Computed values

hexagonal LiBa2Ge3 (P6/mmm, no. 191)
functional: r²SCAN
calculated density: 4.93 g/cm³
decomposition energy ΔEd (compound minus competing phases): 31 meV atom⁻¹
cohesive energy of the solid: 3.52 eV per atom
DOS at EF: 0.35 per eV per atom